Simulation summary

The (010) surface of HfIrAl2 (space group Cmcm) (19.1 Å film) was studied in hybrid DFT (HSE06), where its electronic DOS in a window of about ±0.2 eV centered on the Fermi energy equals 0.226 states/eV per atom.